Within r2SCAN meta-GGA, a V_O⁰ center (next to 2 Ti and 1 Zr) in tetragonal ordered Zr₀.₅Ti₀.₅O₂ in #109 (cell size N_atoms = 36) is found to have a net μ_spin per cell of 2 Bohr magnetons and a maximum local spin moment of 0.390 Bohr magnetons.
Hf substituting for Cd in stannite Cu2CdGeSe4 in I-42m (1 in 4) was studied in r2SCAN meta-GGA (remark: doubtful: the moment doesn't fit the electron count, so bands are partly filled on this k-mesh), where its net μ_spin per cell equals 0.727 Bohr magnetons and its maximum local spin moment equals 0.098 Bohr magnetons.